hexagonal BaAlGe (#187), (10-11) face, Ge-terminated, with Ba beneath by DFT-r2SCAN => work function 3.21 eV
C14 WBe2 (#194), (10-10) face, terminated by 2 Be, with W2Be beneath by DFT-r2SCAN => work function 4.67 eV
C15 TaCo2, (110) face, Co-terminated, with TaCo beneath by DFT-r2SCAN => work function 4.58 eV
hexagonal Zr3C2S (#194), (10-11) face, terminated by S (out of CS), with Zr (out of 3 Zr), Zr, C (out of CS), Zr, C, CS and 3 Zr beneath by DFT-r2SCAN => work function 3.48 eV
tetragonal La2Ni2In (#127), (110) face, terminated by a half layer of La, with 2 In beneath by DFT-r2SCAN => work function 3.43 eV
hexagonal CsK2 (#194), (10-11) face, terminated by a half layer of K, with 2 K beneath by DFT-r2SCAN => work function 2.16 eV
Eu3Pd4As4 (Pmmm), (001) surface, ending in half a plane of Eu over As by DFT-r2SCAN => work function 2.56 eV
La3Pt4 (R-3), (10-11) surface, ending in Pt over La by DFT-r2SCAN => work function 3.00 eV
cubic Ni2TiIn (#225), (110) face, Ni2TiIn-terminated, with Ni2TiIn beneath by DFT-r2SCAN => work function 4.40 eV
monoclinic Cu2IrO5 (#15), (132) face, terminated by Cu0.5O (out of Cu2IrO5), with Cu1.5IrO4 (out of Cu2IrO5) and Cu2IrO5 beneath by DFT-r2SCAN => work function 5.94 eV
orthorhombic V4C3 (#65), (110) face, C-terminated, with 2 V beneath by DFT-r2SCAN => work function 5.79 eV
trigonal La2NiPd3Ga2 (#156), (10-11) face, terminated by a half layer of Ga, with La beneath by DFT-r2SCAN => work function 3.09 eV
orthorhombic PuOsB4 (#65), (110) face, terminated by 2 B, with Pu beneath by DFT-r2SCAN => work function 3.99 eV
AlB2-type manganese diboride (#191), (0001) face, terminated by a half layer of Mn, with 2 B beneath by DFT-r2SCAN => work function 3.56 eV; vs measured: MnB2 (P6/mmm): work function = 4.14 eV (probably effective work function, thermionic emission)
tetragonal TiRh, (001) face, terminated by a half layer of Ti, with Rh beneath by DFT-r2SCAN => work function 2.72 eV
orthorhombic CrWN2 (#38), (100) face, terminated by a half layer of N, with W beneath by DFT-r2SCAN => work function 6.14 eV